DFT-r2SCAN predicts that Hᵢ–V_O in rhombohedral LaAlO₃ [R-3c] (remark: the atom fills the vacancy) has a binding energy (positive if they attract) (v_O(0) + H_i(+1) → v_O–H_i(+1)) of 3.83 eV.
DFT-HSE06 predicts that N_O–Ca_Zr in monoclinic ZrO₂ has a binding energy (positive if they attract) (Ca_Zr(-2) + N_O(+4) → Ca_Zr–N_O(+2)) of 2.28 eV and a binding energy (positive if they attract) (Ca_Zr(-2) + N_O(-1) → Ca_Zr–N_O(-3)) of -0.64 eV.